Calculated properties

Within r2SCAN+rVV10, a free-standing HfO2 slab (parent phase: polar orthorhombic Pca21, orientation: (101), cation layers: 8) (polar c axis, 3 O adsorbed as peroxide per 36 Å² cell on each surface) (remark: not checked against measurements; includes the effect of the field from its faces' net charge; it may have no barrier to the lower form; only metastable) is found to have an excess stress per face along the cell's 5.01 Å edge (positive if tensile) of -1.45 N/m, an excess stress per face perpendicular to the cell's 5.01 Å edge (positive if tensile) of 1.30 N/m and a magnitude of the shear excess stress per face along the cell's 5.01 Å edge of 0.39 N/m.